| crystal | space group | theory | shear modulus μ [GPa] | Young's modulus E [GPa] | experimental value |
|---|---|---|---|---|---|
| monoclinic Be3Ba4SiO6N2 | C2/m, #12 | r2SCAN+rVV10 | 39 | 104 | - |
| LuV31C31H | C2/m | r²SCAN | 206 | 501 | - |
| pyrite FeS2 | Pa-3, #205 | r²SCAN | 145 | 331 | shear modulus 125.8 GPa (pyrite, isotropic mean value for mineral), Young's modulus 299.9 GPa (pyrite) |
| hexagonal ZnCo9Ge2 | P63/mmc, #194 | r²SCAN | 77 | 204 | - |
| tetragonal Cd3PdSr4 | P4/mmm, #123 | r2SCAN+rVV10 | 16 | 41 | - |
| tetragonal GaPd6Sb | P4/mmm, #123 | r²SCAN | 56 | 152 | - |
| cubic Al3FeAc4O12 | Im-3m, #229 | r²SCAN | 125 | 309 | - |
| Ba2Al2Si2O8Te | R-3 | r²SCAN | 28 | 72 | - |